Calculated properties

monoclinic HfO2 [P21/c], N on O's site next to interstitial F, charge -1, spin 1/2, on the O site with 3 Hf at a mean 2.08 Å, about C1 symmetry, nucleus: Hf with 6 O at 2.07 to 2.31 Å, 1 N at 2.10 Å and 1 F at 2.25 Å, 2.1 Å from the atom with the most spin by HSE06 (remark: this charge is never the stable one; the isotropic part lacks core polarization) → principal component of A(¹⁷⁷Hf) with the smallest absolute value 1.14 MHz, intermediate-magnitude principal value of the ¹⁷⁷Hf hyperfine tensor 1.75 MHz, hafnium-177 hyperfine interaction tensor eigenvalue farthest from zero 8.41 MHz